With PBEsol, we obtain for ordered Sn0.5Ge0.25Si0.25 (#25) a unit cell dimension a of 4.229 angstrom, a b lattice parameter of 4.284 angstrom and a length of lattice vector c of 6.090 angstrom.

With PBEsol, we obtain for a tellurium dopant on a phosphorus site (Te_P) (next to 3 Cd and 1 Sn) in cadmium tin phosphide (#160) (7.14% Te) a unit cell dimension a of 4.223 angstrom, a length of lattice vector c of 20.25 angstrom, a ⟨d⟩ from the doped site to its 4 NNs of 2.794 angstrom and a relative variation of the volume per atom of 2.953 %.

With PBEsol, we obtain for MoRu (#187) (under +1.6% of biaxial strain in the (0001) plane) a unit cell dimension a of 2.783 angstrom and a length of lattice vector c of 4.358 angstrom.

Calculations on an iodine dopant on a tellurium site (I_Te) (next to 3 Hf) in ordered Hf0.5Zr0.5STe (#156) (25% I) with PBE+D3(BJ) yield a unit cell dimension a of 3.743 angstrom, a length of lattice vector c of 12.57 angstrom, a ⟨d⟩ from the doped site to its 3 NNs of 2.942 angstrom and a relative variation of the volume per atom of 0.230 %.

Calculations on a manganese dopant on an iron site (Mn_Fe) in FeZr2 (#140) (1 in 8) with r2SCAN yield a unit cell dimension a of 6.229 angstrom, a length of lattice vector c of 5.752 angstrom, a ⟨d⟩ from the doped site to its 10 NNs of 2.740 angstrom and a relative variation of the volume per atom of 0.148 %.

With r2SCAN, we obtain for Cu6GaSn (#187) a unit cell dimension a of 5.352 angstrom and a length of lattice vector c of 4.232 angstrom.

With PBE+D3(BJ), we obtain for Cl substituting for Se (next to 1 Pt and 2 Sn) in Sn3PtS6Se2 (P1) (1 in 4) a unit cell dimension a of 3.677 angstrom, a b lattice parameter of 6.391 angstrom, a length of lattice vector c of 11.80 angstrom, a ⟨d⟩ from the doped site to its 3 NNs of 2.729 angstrom and a relative variation of the volume per atom of -0.070 %.

With PBEsol, we obtain for an antimony dopant on a germanium site (Sb_Ge) (site 3 of 5) in ordered Si0.5Ge2.5N4 (#6) (1 in 10) a unit cell dimension a of 7.916 angstrom, a b lattice parameter of 3.097 angstrom, a length of lattice vector c of 7.988 angstrom, a ⟨d⟩ from the doped site to its 4 NNs of 2.051 angstrom and a relative variation of the volume per atom of 2.440 %.

Calculations on a niobium dopant on a molybdenum site (Nb_Mo) in MoS4Sn (#187) (1 in 4) with PBE+D3(BJ) yield a unit cell dimension a of 3.388 angstrom, a length of lattice vector c of 11.80 angstrom, a ⟨d⟩ from the doped site to its 6 NNs of 2.488 angstrom and a relative variation of the volume per atom of 0.495 %.

Calculations on a germanium dopant on a gallium site (Ge_Ga) (site 1 of 2) in Al2GaN3 (#8) (1 in 6) with PBEsol yield a unit cell dimension a of 11.53 angstrom, a b lattice parameter of 3.145 angstrom, a length of lattice vector c of 7.447 angstrom, a ⟨d⟩ from the doped site to its 4 NNs of 1.937 angstrom and a relative variation of the volume per atom of 1.077 %.

With r2SCAN, we obtain for Sn substituting for Ge (site 2 of 2) in Ge2PbC3 (P3m1) (1 in 8) a unit cell dimension a of 3.428 angstrom, a length of lattice vector c of 8.727 angstrom, a ⟨d⟩ from the doped site to its 3 NNs of 2.189 angstrom and a relative variation of the volume per atom of 2.643 %.

With PBEsol, we obtain for Ba2SrSi6 (C2/m) a unit cell dimension a of 20.80 angstrom, a b lattice parameter of 4.017 angstrom, a length of lattice vector c of 5.156 angstrom, a density of 4.092 g/cm³, an average distance from each atom to its closest neighbor of 2.669 angstrom and a conventional-cell β of 90.21 degrees.